Simulation summary

We ran r2SCAN+rVV10 with HSE06 band edges on Fm-3m Co2FeAl(100) on I-42d CuAlTe2(001) (remark: this method failed a lab check: a barrier's change between two metals on one substrate) and found that its electron barrier is 1.68 eV and its hole barrier is 0.433 eV.
When B2 NdCd(100)/rhombohedral InF$_3$(11$\bar{2}$0) is calculated with r2SCAN+rVV10 with HSE06 band edges (remark: this method failed a lab check: a barrier's change between two metals on one substrate; 4f levels left out), the electron barrier is -0.0282 eV and the hole barrier is 6.47 eV.